{"compound": "As1 Bi2 H3 Sr3 Zn3", "space_group": "R3, No. 146", "method": "PET-OMAD-S (machine-learned potential)", "volume [Å3/atom]": 20.5}
{"compound": "Ga2B4As3Sb3", "space_group": "P3m1", "method": "M08-SO", "calculated direct band gap [eV]": 3.149}
{"compound": "CsLaSTe", "space_group": "R3m", "method": "GGA-PBEsol", "static dielectric constant ε_0": 13.3}
{"compound": "Ga1 Mg1 Y1 Zn2", "space_group": "I-4m2, No. 119", "system": "same cell size and shape as MgYZn2Pb", "method": "r2SCAN meta-GGA", "remark": "without LO-TO splitting", "highest optical phonon frequency at Γ [cm^-1]": 226}